Computed values

compound	space group	case	functional	work function [eV]
TiCo₂Se₃	P2₁/m	2D sheet, 2-layer slab	r2SCAN+rVV10	5.07
Nb₅Cr₄Fe	P4/mmm	(110) face, 4.3 Å thick layer	r2SCAN	4.39